DFT results

r2SCAN+rVV10//rev-vdW-DF2 predicts that the decomposition of the RuF adsorbate to Ru and F adatoms on ruthenium (0001) (remark: this method puts whole depositions too far uphill) has a surface reaction energy ΔE, each adsorbate in its own cell of 0.65 eV.

r2SCAN+rVV10 gives Cr single atom + V_S(top) + V_S(bottom), nearest pair, in free-standing 1T-ZrS$_2$ monolayer (adsorbed state, 46-atom supercell of the sheet) (remark: the spin state depends on the k-mesh) an absolute HOMO level on the vacuum scale, atom side of -5.04 eV and an absolute LUMO level on the vacuum scale, atom side of -4.93 eV.

RPBE//r2SCAN+rVV10 gives the reaction HfCl2* + 2 F* → Hf vacancy + HfF2Cl2(g) at a top Hf atom (originally bonded to 6 F) on HfF$_4$(100) (lateral cell area of 1.52 nm²) (remark: not checked against measurements; a state may be metastable) an energy change on desorption of the etch product of 0.27 eV.

LAK on r2SCAN geometries gives an In atom (bonded to 6 O; 2.52 Å from the defect) at interstitial H (charge -1; as a hydroxyl; nearest metals Ga at 2.4 Å, In at 2.5 Å, Zn at 2.5 Å, In at 2.8 Å and In at 2.8 Å) in a-InGaZnO$_4$ model prepared by cooling at 270 K/ps (remark: such values missed their lab check, which had only other elements; a learned potential made the glass; metals trap two of the electrons, and in HSE06 such forms are almost never as stable as charge +1; includes a lasting rearrangement of the glass) a ¹¹⁵In quadrupole coupling C_Q (eQV_zz/h) of -134 MHz.

LAK ΔSCF on r2SCAN geometries gives an O atom (neighbours Ga at 1.87 Å (which has 4 O), Zn at 1.95 Å (4 O), In at 2.15 Å (6 O), In at 2.24 Å (6 O)) in amorphous In-Ga-Zn oxide (In:Ga:Zn = 1:3:2) (defect-free, quenched sample 2) (remark: not checked against measurements; a learned potential made the glass) a XPS chemical shift ΔE$_b$ of the O 1s level relative to its mean in the defect-free film of 0.20 eV.

DFT-r2SCAN gives an In atom (bonded to 6 O; 3.76 Å from the defect) at interstitial H (charge -1; as H on metal; nearest metals In at 1.9 Å, In at 2.2 Å, In at 2.5 Å, In at 3.4 Å and In at 3.6 Å) in amorphous In-Ga-Zn-O (In:Ga:Zn = 10:1:1) (remark: not checked against measurements; a learned potential made the glass; usually not the lowest form at this charge; includes a lasting rearrangement of the glass; without the cell's charged background, about 0.2 eV higher per unit of positive charge; with the core hole its sign may differ) a ΔE$_B$(In 1s, initial state) with respect to the pristine-film In average of -0.08 eV and a defect-induced initial-state shift in the In 1s binding energy of the same atom of 0.10 eV.

DFT-PBEsol predicts that polar orthorhombic Hf$_{0.5}$Zr$_{0.5}$O$_2$ (space group 29) with cation-site Ga at 6.25% and compensating O vacancies on 1.56% of the O sublattice (film orientation (111), 0% biaxial strain, single quasi-random Hf$_{15}$Zr$_{15}$Ga$_2$O$_{63}$ supercell, lowest unconstrained path located for switching 32 formula units) (remark: not checked against measurements) has a ferroelectric switching barrier of 28.9 meV per formula unit.

rev-vdW-DF2 gives the reaction Mo(CH2CHCHCH2)3* → Mo(CH2CHCHCH2)2(CH2CHCHCH)* + H* on Mo(110) (remark: this method missed its lab check; the barrier may be far too high, as the path may not begin at the reactant's lowest pose) a barrier height from the adsorbed reactant to the transition state of 3.82 eV and a transition-state energy relative to the gas-phase reactant of -2.39 eV.